homogeneous gas reaction in which Co(CO)3 oxidatively adds HCl to afford CoHCl(CO)3 / ωB97X-D3(BJ) / entropy change from separated reactants to the transition state on the doublet potential energy surface at 298 K and 1 bar: -111.8 J/(mol K) / ΔZPVE from the separated reactants to the doublet TS: 1.5 kJ mol⁻¹